Formula	Case	Method	Remark	Result
Ga-Zn-O in the amorphous phase (Ga:Zn at. ratio 5:1)	O atom (bonded to 2 Ga; 3.61 Å from the defect) at interstitial H (charge -1; as H on metal; nearest metals Ga at 1.6 Å, Ga at 2.1 Å, Ga at 3.0 Å, Ga at 3.1 Å and Zn at 3.3 Å)	LAK on r2SCAN geometries	such values missed their lab check; a learned potential made the glass; usually not the lowest form at this charge; includes a lasting rearrangement of the glass	¹⁷O C_Q -5.30 MHz
amorphous InGaZnO4 of low density (4.75 g/cm³)	O atom (bonded to 2 In and 1 Ga at 1.82 to 2.16 Å), defect-free, quenched sample 7	r2SCAN	such values missed their lab check; a learned potential made the glass	¹⁷O C_Q 4.91 MHz; asymmetry parameter of the nuclear quadrupole interaction 0.67
amorphous 4:1:1 indium-gallium-zinc oxide	O atom (bonded to 2 In and 1 Zn at 1.99 to 2.09 Å), no defects, quench #3	HSE06 on r2SCAN geometries	such values missed their lab check; a learned potential made the glass	¹⁷O C_Q 5.83 MHz
In-Ga-O in the amorphous phase (In:Ga at. ratio 1:1)	O atom (bonded to 3 In; 2.94 Å from the defect) at an O vacancy (charge 0; the missing O was bonded to 2 In and 1 Ga; nearest metals Ga at 1.7 Å, In at 1.9 Å, In at 2.0 Å, Ga at 3.7 Å and In at 3.7 Å)	LAK on r2SCAN geometries	such values missed their lab check; a learned potential made the glass; the structure isn't a minimum in HSE06	¹⁷O C_Q 3.98 MHz